Pd<sub>4</sub>Si(021) surface (Cmmm, No. 65) by r2SCAN → WF 4.81 eV
Sr<sub>2</sub>ReN<sub>3</sub> (C2/c, No. 15) by r2SCAN → shear modulus μ 61 GPa, elastic modulus (E) 153 GPa
Rh2Pd3 (R-3m) by r2SCAN → density ρ 12.09 g cm⁻³, decomposition energy (negative if stable) 33 meV/atom, energy of cohesion 4.60 eV atom⁻¹, Fermi-level density of states 1.64 per eV per atom
Zr4Ni4Ge7 (I4/mmm), no spin by r2SCAN → E<sub>f</sub> -0.64 eV atom⁻¹
Sr4ZrO6 (R-3c) by r2SCAN+U, at the ground state's structure → estimated E<sub>C</sub> − E_5d(Ce³⁺) 0.84 eV
TiTaN<sub>3</sub> (Pnma, No. 62) by HSE06 → lowest antisite pair formation energy -0.18 eV
CoTa2O6 (P42/mnm) by r2SCAN+U → largest atomic magnetic moment 2.63 μ_B, magnetization 0.00 T, FM stabilisation energy against the most favourable competing order -3 meV per magnetic atom
Ca3Pt2Bi3 (Cmcm) by r2SCAN → incompressibility 62 GPa
Sr3Ga2As4 (C2/c), temperature: 300 by r2SCAN → κ<sub>L</sub> along c at 300 K (r2SCAN-BTE) 1.36 W m⁻¹ K⁻¹
CaEuN<sub>2</sub> (C2/m, No. 12) by r2SCAN+rVV10 → largest atomic magnetic moment 6.32 μ_B, magnetization 0.00 T, absolute DOS spin polarization at E<sub>F</sub> 0.00 %, FM stabilisation energy against the most favourable competing order -33 meV per magnetic atom
Mg<sub>3</sub>(BO<sub>3</sub>)<sub>2</sub> (Pnnm, No. 58) by r2SCAN → lowest antisite pair formation energy 4.59 eV
TaMnCo<sub>4</sub> (F-43m, No. 216) by r2SCAN → volume per atom 12.3 Å3/atom
Th3As4 (I-43d) by r2SCAN+rVV10 → volume per atom 24.9 Å3/atom
tetragonal PrIn₂Sn (P4/mmm), (111) surface by r2SCAN → r2SCAN molecular adsorption energy of CO<sub>2</sub> -0.31 eV
Tb<sub>2</sub>Tl (Pmmn, No. 59), face: (0 1 0) by r2SCAN → Wulff-shape surface energy Σγ_hkl A<sub>hkl</sub>/ΣA_hkl 1.02 J m⁻², percentage area of the main crystallographic form in the equilibrium habit 34 %, equilibrium crystal shape (ECS) flatness 1.01, elongation of the equilibrium crystal shape 1.16, Wadell sphericity of the Wulff polyhedron 0.94, A({010})/A<sub>total</sub> from the Wulff construction 3.1 %
HfNi<sub>2</sub>Rh (P4/mmm, No. 123) by r2SCAN → magnetic moment 0.17 μB per atom